First-principles data

Formula; Symmetry; Theory; Result
Ti4MoCo; Cmmm, no. 65; r²SCAN; formation energy -0.12 eV per atom
Mn2CoSi; I-4m2, no. 119; r²SCAN; "shear modulus 88 GPa; Young's modulus 221 GPa"